First-principles data

Task: estimate the r2SCAN+rVV10 result for RbCaI3 (Cmcm).
Answer: me* along a 0.37 m_0, electron effective mass along [010] 0.81 m_0 and conduction-band effective mass along c 1.8 m_0

Task: estimate the r2SCAN meta-GGA result for AlPb4Sb3O13 (R3m).
Answer: me* in the ab plane 0.30 m_0 and conduction-band effective mass along c 0.28 m_0

Task: estimate the r2SCAN meta-GGA result for Cm2H4Se (R-3m).
Answer: me* in the ab plane 1.7 m_0 and conduction-band effective mass along c 2.2 m_0

Task: estimate the r2SCAN meta-GGA result for CuAg2PO4 (P1).
Answer: me* at 31° from the (100) plane normal 0.49 m_0, electron effective mass me* (26° off the b-axis) 1.2 m_0 and effective mass of electrons at an angle of 25° to the crystallographic c axis 2.1 m_0

Task: estimate the r2SCAN meta-GGA result for KBaSiO4H (P21).
Answer: effective mass of electrons at an angle of 15° to the crystallographic c axis 0.47 m_0, electron effective mass along [010] 0.50 m_0 and me* at 15° from the (100) plane normal 0.51 m_0

Q: What does r2SCAN+rVV10 give for PdY7Br12 (R-3)?
A: The me* in the ab plane is 1.3 m_0 and the conduction-band effective mass along c is 1.8 m_0.

Q: What does r2SCAN meta-GGA give for Tl2Se2O5 (P1)?
A: The electron effective mass along an axis tilted 17 degrees from [10−1] is 0.64 m_0, the electron effective mass along an axis tilted 16 degrees from [101] is 1.4 m_0 and the effective mass of electrons (15° from the normal to the a–c plane) is 4.5 m_0.

Task: estimate the r2SCAN+rVV10 result for AgLaCaTe3 (P21/m).
Answer: effective electron mass at 3° to the a direction 0.28 m_0, electron effective mass along [010] 0.37 m_0 and electron effective mass at 3° from the normal to the ab plane 1.3 m_0

Task: estimate the r2SCAN+rVV10 result for NpTm3Rb3S8 (R-3m).
Answer: me* in the ab plane 2.4 m_0

Q: What does r2SCAN meta-GGA give for Sr2BaSi3O9 (P-1)?
A: The electron effective mass along an axis tilted 18 degrees from [110] is 0.43 m_0, the electron effective mass along an axis tilted 2 degrees from [1−11] is 0.47 m_0 and the electron effective mass along an axis tilted 9 degrees from [1−1−1] is 0.48 m_0.

Task: estimate the r2SCAN meta-GGA result for Zr2ZnCaN4 (Cmcm).
Answer: me* along a 0.33 m_0, electron effective mass along [010] 0.87 m_0 and conduction-band effective mass along c 2.0 m_0

Task: estimate the r2SCAN meta-GGA result for AlGaMgS4 (I-4).
Answer: me* in the ab plane 0.32 m_0 and conduction-band effective mass along c 0.46 m_0

Task: estimate the r2SCAN+U result for ZnCr2TiO6 (R3).
Answer: me* in the ab plane 5.4 m_0 and conduction-band effective mass along c 3.0 m_0

Task: estimate the r2SCAN+rVV10 result for CdK4Br6 (R-3c).
Answer: me* in the ab plane 0.47 m_0 and conduction-band effective mass along c 0.45 m_0

Q: What does r2SCAN+rVV10 give for C30H22N2S6 (P-1)?
A: The effective electron mass at 2° to the a direction is 0.64 m_0, the electron effective mass me* (2° off the b-axis) is 3.4 m_0 and the out-of-plane (⊥ ab) electron effective mass m* is 22 m_0.

Task: estimate the r2SCAN+rVV10 result for CCl4-III.
Answer: electron effective mass along [010] 3.2 m_0, electron effective mass along an axis tilted 15 degrees from [101] 10 m_0 and electron effective mass along an axis tilted 14 degrees from [10−1] 15 m_0

Task: estimate the r2SCAN meta-GGA result for ScPbCsF6 (P312).
Answer: me* in the ab plane 3.3 m_0 and conduction-band effective mass along c 0.87 m_0

Task: estimate the r2SCAN meta-GGA result for Pd2LiK3O6 (C2/m).
Answer: effective electron mass at 19° to the a direction 1.6 m_0, electron effective mass along [010] 2.6 m_0 and electron effective mass at 19° from the normal to the ab plane 10 m_0

Q: What does r2SCAN+rVV10 give for Ag2CeTl2Se4 (C2/m)?
A: The electron effective mass along [010] is 18 m_0.

Q: What does r2SCAN+rVV10 give for Ga2I3 (P21/c)?
A: The me* at 26° from the (100) plane normal is 2.2 m_0, the electron effective mass along [010] is 2.5 m_0 and the electron effective mass along an axis tilted 6 degrees from [10−1] is 2.8 m_0.

Q: What does r2SCAN+U give for CrCeBO5 (C2/c)?
A: The effective electron mass m*e (∥ [101]) is 26 m_0.

Q: What does r2SCAN+U give for UNiPbO6 (P312)?
A: The me* in the ab plane is 2.8 m_0 and the conduction-band effective mass along c is 1.1 m_0.

Task: estimate the r2SCAN meta-GGA result for zircon-type V2ThPbO8 (I-4m2).
Answer: me* in the ab plane 1.6 m_0 and conduction-band effective mass along c 1.5 m_0

Task: estimate the r2SCAN meta-GGA result for VBeRbO4 (Pna21).
Answer: conduction-band effective mass along c 4.3 m_0, me* along a 5.0 m_0 and electron effective mass along [010] 5.2 m_0